{"formula": "Eu2CN2Cl2", "sg": "C2/m", "case": "(100) surface, 9.4 Å film", "xc": "GGA-PBEsol", "magnetization M [μ_B/atom]": 2.00}
{"formula": "ordered Sc0.5Al0.5N", "sg": "Pmc21", "case": "Hg atom occupying an Al lattice site, 1 out of 8", "xc": "rev-vdW-DF2", "remark": "doubtful: the moment doesn't fit the electron count, so bands are partly filled on this k-mesh", "cell spin magnetic moment [μ_B]": 0.721, "largest single-site spin moment (m_max) [μ_B]": 0.117}
{"formula": "Ba4RhO6", "sg": "I4/mmm", "case": "Sr substituting for Ba (6-fold site), 1 in 12", "xc": "PET-OMat-S (machine-learned potential)", "substitutional energy [eV]": -0.22}
{"formula": "strontium gold fluoride (SrAuF4)", "sg": "I4/mcm", "case": "neutral Au antisite on the Sr site, 24-atom host supercell", "xc": "r²SCAN+SOC", "near-Fermi-level density of states (DOS, window half-width ≈ 0.4 eV) [states/eV per atom]": 0.445}
{"formula": "magnesium gallium bismuth nitride (Mg2GaBiN4)", "sg": "Pmc21", "xc": "r²SCAN", "volume [Å3/atom]": 13.5}
{"formula": "ZrTi3Cu2Au6 intermetallic", "sg": "I4mm", "xc": "PET-OMat-S (machine-learned potential)", "bulk modulus B_0 [GPa]": 143}
{"formula": "(100) ordered PbSe0.5Te0.5 surface", "sg": "Pmn21", "case": "9.1 Å thick film", "xc": "TM", "remark": "doubtful: it includes the strain energy of another functional's geometry", "surface energy [J/m²]": 0.35}
{"formula": "(110) ordered Mg0.5Hg0.5Te surface", "sg": "I-42d", "case": "9.1 Å thick film", "xc": "r²SCAN", "conduction band minimum below the vacuum level [eV]": 3.80}
{"formula": "LaIr2Al2 intermetallic", "case": "thin (100)-oriented layer, ≈8-Å-thick layer with the outermost Al substituted by Ga, indices in the ordered crystal's lattice basis", "xc": "HISS", "theoretical bandgap [eV]": 0.00}
{"formula": "Mg3Cd3S2Te4", "sg": "P1", "case": "neutral Te-on-Cd antisite (site 1 of 3), 36-atom cell, from the pure elements", "xc": "HSE06", "remark": "doubtful: it includes the strain energy of another functional's geometry", "formation energy E_f [eV]": 2.66}
{"formula": "thallium mercury indium chloride (TlHgInCl6)", "sg": "P312", "case": "neutral H interstitial defect, 27-atom cell, chemical potentials of the pure elements", "xc": "GGA-PBEsol", "formation energy E_f [eV]": 1.29}
{"formula": "Ir5In2Sn5 intermetallic", "sg": "I4mm", "case": "neutral In antisite on the Ir site (9-fold site), 36-atom host supercell", "xc": "r²SCAN", "mean radial displacement of the defect's first coordination shell (positive outward) [angstrom]": 0.115, "displacement d_max of the most displaced host atom [angstrom]": 0.317}
{"formula": "(001) perovskite NaFeF3 surface", "case": "8.1 Å thick film", "xc": "r²SCAN", "surface energy [J/m²]": 0.56}
{"formula": "WPt5Zn4", "sg": "P4/mmm", "case": "(101) surface, 8.3 Å film", "xc": "HSE03", "near-Fermi-level density of states (DOS, window half-width ≈ 0.2 eV) [states/eV per atom]": 0.335}
{"formula": "Zr4RuPd intermetallic", "sg": "P4/mmm", "case": "neutral Ru vacancy defect, 24-atom cell, chemical potentials of the pure elements", "xc": "rVV10", "remark": "doubtful: it includes the strain energy of another functional's geometry", "formation energy E_f [eV]": 1.84}
{"formula": "Ta5W4Pd intermetallic", "sg": "P4/mmm", "xc": "EAM (force field)", "elastic stiffness coefficient c44 [GPa]": 111.5, "Poisson's ratio (Voigt–Reuss–Hill average)": 0.324, "polycrystalline longitudinal elastic wave velocity v_l [km s⁻¹]": 4.487, "S-wave velocity of the polycrystalline material [km s⁻¹]": 2.291, "Debye temperature from elastic wave velocities [K]": 297.4}
{"formula": "GeO", "case": "nanosheet", "xc": "WC", "theoretical largest energy gap near the Fermi level [eV]": 2.779, "theoretical gap between the highest occupied and lowest unoccupied levels [eV]": 2.779}
{"formula": "TaRh intermetallic", "sg": "Pmma", "xc": "HSE06", "near-Fermi-level density of states (DOS, window half-width ≈ 0.4 eV) [states/eV per atom]": 0.639}
{"formula": "Na3VO3S", "sg": "R3c", "case": "N atom occupying a S lattice site, 1 out of 4", "xc": "CAM-B3LYP", "remark": "doubtful: the run may have ended in a false, metastable or unconverged electronic or spin state", "theoretical largest energy gap near the Fermi level [eV]": 3.435, "theoretical gap between the highest occupied and lowest unoccupied levels [eV]": 0.000, "largest single-site spin moment (m_max) [μ_B]": 0.642}
{"formula": "InSb5Te9", "sg": "P1", "case": "neutral Sb antisite on the Te site (site 5 of 9), 30-atom host supercell", "xc": "rVV10", "near-Fermi-level density of states (DOS, window half-width ≈ 0.4 eV) [states/eV per atom]": 0.375}
{"formula": "tungsten chromium boride (WCrB2)", "sg": "I41md", "case": "(110) slab, 4.3 Å thick film", "xc": "HISS", "theoretical bandgap [eV]": 0.00}
{"formula": "PtAg5 intermetallic", "sg": "P-62m", "case": "(10-10) slab, 12.8 Å thick film", "xc": "LDA", "remark": "doubtful: it includes the strain energy of another functional's geometry", "surface energy [J/m²]": 1.50}
{"formula": "ordered Cd0.25Zn0.75Se", "sg": "I-42m", "xc": "GGA-PBEsol", "shear modulus (VRH average) [GPa]": 24.47, "E_VRH [GPa]": 64.85, "elastic stiffness coefficient c11 [GPa]": 82.19, "elastic stiffness coefficient c12 [GPa]": 51.99, "elastic stiffness coefficient c13 [GPa]": 51.76, "elastic stiffness coefficient c33 [GPa]": 81.02}
{"formula": "(10-10) Hf2NiAsP surface", "sg": "P63/mmc", "case": "13.0 Å thick film", "xc": "HSE06", "theoretical bandgap [eV]": 0.00}